DFT results

## (111) B1 yttrium bismuthide surface, a half layer of Y termination above Bi
r²SCAN+rVV10 results
work function Φ: 2.4 eV

## (10-10) SrAlSiH surface (P3m1, trigonal), AlH termination above Si, from the bulk band edges
r²SCAN results
E_vac − E_VBM: 5.6 eV

## β-Si3N4 (P63/m), Ge on Si's site next to Si on N's site
r²SCAN results
remark: Ge_Si–Si_N(+1) can rearrange into a lower defect; the host may rearrange around Ge_Si–Si_N(+1); Ge_Si–Si_N can rearrange into a lower defect
complex binding energy ((Ge_Si-Si_N)⁺¹ from Ge_Si⁰ + Si_N⁺¹, positive means attraction): 0.86 eV

## YCrS3 (Pnma), (121) surface, ending in S (out of 3 S) over 2 S (out of 3 S) and S
r²SCAN results
outward relaxation of surface S atoms relative to the slab center: -0.06 Å

## (010) NaIO2F2 surface (Cmcm, orthorhombic), 2 O termination above IF2
r²SCAN results
energy of occupied surface states above the valence band maximum: 0.37 eV
onset of empty surface states below the bulk CB edge: 0.11 eV
mean in-plane tensile surface stress: 0.3 N/m

## KAlSiO4 (P31c), (11-20) surface, ending in O over KAlSiO, from the bulk band edges
r²SCAN results
E_vac − E_VBM: 8.1 eV

## scheelite strontium tungstate (I41/a, tetragonal), self-trapped hole polaron
r²SCAN results
polaron binding energy: 0.54 eV
height of the level above the top of the valence band: 1.78 eV
lattice distortion energy: 1.24 eV

## Ca4(CN2)N2 (Pnma, orthorhombic), Li substituting for Ca, 4c position, (x, y, z) = (0.11, 0.25, 0.17), growth chemical potentials minimizing the defect's E_form
r²SCAN with HSE06 band edges results
formation energy (charge +3, Fermi level at VBM): -0.12 eV
formation energy (charge +2, Fermi level at VBM): 0.56 eV
formation energy (charge +1, Fermi level at VBM): 1.80 eV
formation energy (charge 0, Fermi level at VBM): 1.41 eV
formation energy (charge -1, Fermi level at VBM): 2.23 eV

## ordered GaAs0.75P0.25 (P-43m, cubic), P antisite on the Ga site
r²SCAN with HSE06 band edges results
zero-phonon line (ZPL) for hole capture at q = 0: 0.96 eV
lattice relaxation energy for hole capture by the 0 charge state: 1.24 eV
average phonon energy for hole capture in charge state 0: 9 meV
lower bound to the Huang-Rhys S factor for hole capture at a centre in charge state 0: 143.6
classical hole capture barrier from the configuration coordinate diagram (initial charge 0): 0.02 eV

## Cu2ZnSiSe2S2 (C2), Zn vacancy
r²SCAN with HSE06 band edges results
remark: further charges may be stable
(-1/-2) CTL above the VBM: 0.38 eV
(-1/-2) CTL below the CBM: 1.67 eV

## rhombohedral barium titanate, migration of the Ba vacancy, ion charge: 2, path: the easiest
r²SCAN on a learned potential's paths results
diffusion barrier: 4.37 eV

## (0001) BaTiRuO6 surface (P312, trigonal), a half layer of Ba termination above 3 O
r²SCAN results
outward relaxation of surface Ba atoms relative to the slab center: -0.52 Å

## LaRh3B (Pm-3m), (110) surface, ending in half a plane of Rh over LaRhB
r²SCAN results
specific surface energy: 1.8 J/m²

## Ba2SrO3 (Fddd), (010) surface, ending in Ba2SrO3 over Ba2SrO3
r²SCAN results
mean in-plane tensile surface stress: 1.5 N/m

## Ag2GaBS4 (I-4, tetragonal)
r²SCAN with HSE06 band edges results
p-type doping limit above the VBM: -0.14 eV
n-type doping limit below the CBM: 1.45 eV

## sodium hexafluorovanadate(III) (P21/c, monoclinic), (10-1) facet, F termination above F, from the bulk band edges
r²SCAN+U results
electron affinity (EA): 3.8 eV

## (0001) 2H-vanadium disulfide surface, S termination above V
r²SCAN+rVV10 results
outward relaxation of surface S atoms relative to the slab center: 0.00 Å

## (110) silver thioarsenate surface (Pmn21, orthorhombic), Ag termination above S, from the bulk band edges
r²SCAN results
electron affinity (EA): 4.8 eV

## Cu3(AsO4)2 (P-1), (011) surface, ending in Cu over O, from the bulk band edges
HSE06 results
electron affinity (EA): 4.1 eV

## alpha-alumina (R-3c, rhombohedral), defect pair of Ga substituting for Al and C substituting for Al
HSE06 results
complex binding energy ((C_Al-Ga_Al)⁺³ from C_Al⁺³ + Ga_Al⁰, positive means attraction): 0.22 eV
complex binding energy ((C_Al-Ga_Al)⁺² from C_Al⁺² + Ga_Al⁰, positive means attraction): 0.23 eV
complex binding energy ((C_Al-Ga_Al)⁺¹ from C_Al⁺¹ + Ga_Al⁰, positive means attraction): 0.17 eV

## Ti3Sn7O20 (Cmmm), neutral Ti vacancy, site 4l at 0 0.5 0.3, Ti-rich
r²SCAN results
variation of the total magnetic moment: 0.0 μ_B

## M-yttrium niobate, N substituting for O, 8f site at (0.25, 0.47, 0.2), most favorable growth conditions for the defect
r²SCAN with HSE06 band edges results
formation energy (charge +3, Fermi level at VBM): -2.18 eV
formation energy (charge +2, Fermi level at VBM): -1.10 eV
formation energy (charge 0, Fermi level at VBM): 2.65 eV
formation energy (charge -1, Fermi level at VBM): 4.50 eV

## ordered In1.75Ga0.25O3 (C2/c, monoclinic), Ga/In site exchange, charge: 0
r²SCAN results
antisite pair formation energy (nearby sites): 0.09 eV

## (11-20) ordered Cd0.8Zn0.2S surface (R3m, rhombohedral), Cd4ZnS5 termination above Cd4ZnS5
r²SCAN results
outward relaxation of surface Zn atoms relative to the slab center: -0.71 Å

## Ba2Ta15O32 (R-3, rhombohedral), neutral vacancy on the Ba sublattice, Ba-rich
r²SCAN results
unrelaxed formation energy E_f: 4.75 eV
variation of the total magnetic moment: 0.0 μ_B

## BaCuSi2P3 (P21/m, monoclinic), H interstitial, growth conditions giving the lowest defect formation energy
r²SCAN with HSE06 band edges results
remark: further charges may be stable
formation energy (charge +1, Fermi level at VBM): 0.88 eV
formation energy (charge -1, Fermi level at VBM): 2.71 eV

## PSeS3 (P21/c, monoclinic)
r²SCAN+rVV10 results
layer thickness between outermost atomic planes: 4.12 Å
interlayer spacing in the crystal: 5.72 Å
shortest interatomic distance between layers: 3.49 Å

## BaAu2(SO4)4 (C2/m), (100) surface, ending in 2 O over S2O2, from the bulk band edges
r²SCAN results
E_vac − E_VBM: 8.8 eV

## (101) MnCo4Al5 surface (P4/mmm, tetragonal), CoAl termination above CoAl and MnAl
r²SCAN results
sphere-integrated magnetisation of the outermost cobalt atoms: 1.63 μ_B
sphere-integrated magnetisation of the outermost manganese atoms: 3.58 μ_B

## Bi2Mg4O9 (P-3c1, trigonal), Bi/Mg site exchange, charge: 0
r²SCAN results
antisite pair formation energy (nearby sites): 2.20 eV

## YAlO3 (Pnma), Eu on Y's site
r²SCAN with HSE06 band edges results
zero-phonon line (ZPL) for hole capture at q = -1: 4.04 eV
lattice relaxation energy for hole capture by the -1 charge state: 0.85 eV
average phonon energy for hole capture in charge state -1: 69 meV
lower bound to the Huang-Rhys S factor for hole capture at a centre in charge state -1: 12.3
classical hole capture barrier from the configuration coordinate diagram (initial charge -1): 2.96 eV
vertical emission energy for radiative hole capture by the -1 state: 3.18 eV

## BaCu4S3 (Cmcm), S vacancy, site 8f at 0 0.35 0.55, in the growth that favours it most
r²SCAN with HSE06 band edges results
remark: further charges may be stable; The perfect crystal gains by a distortion that a defect or a carrier set off in another calculation, so it is probably unstable at 0 K, and these numbers are for the undistorted form
defect formation energy with EF halfway between the VBM and CBM: 1.72 eV